Computed values

According to r²SCAN, tetragonal Li2TlAsS4 (I-42m) (+1.5% (100) biaxial strain) has an onset of strong absorption (10 per μm) of 3.192 eV, a reflectance at 589 nm of 21.15 %, a refractive index at 589 nm of 2.701, an extinction coefficient at 589 nm of 0.066, a refractive index at 193 nm of 2.203 and an extinction coefficient at 193 nm of 1.904.
At the r²SCAN level, MoPd8 (I4/mmm) (-0.75% biaxial strain in the (001) plane) shows a lattice constant a of 8.201 Å, a lattice constant c of 3.958 Å, a density of 11.82 g/cm³, a mean distance to the nearest neighbour of 2.679 Å, a shortest distance from Mo to its first shell of neighbours of 2.688 Å and a longest distance from Mo to its first shell of neighbours of 2.734 Å.
At the MACE-MPA-0 (machine-learned potential) level, hexagonal Ta5Ni (P63/mmc) shows a formation energy of 0.06 eV per atom.
According to HSE06, MnIrCoSn (F-43m) has a net magnetic moment of 1.38 μB per atom.
At the rev-vdW-DF2 level, trigonal TiPtSe2Te2 (P3m1) (uniaxial [1-100] strain of +1.5%) shows a volume of 24.2 Å³ per atom.
According to PBEsol, Hf3Co2Li3 (P-62m) has a formation energy of -0.05 eV per atom.
According to r2SCAN+D4, monoclinic C6H4ClNO (P21) has a hole mass (harmonic mean over directions) of 3.266 m_e.
According to r2SCANh, rhombohedral InGaCdO4 (R3m) has a calculated band gap of 1.98 eV.